Calculated properties

Ni4V2Ge5 (Ibam) / r²SCAN / E_f: -0.14 eV per atom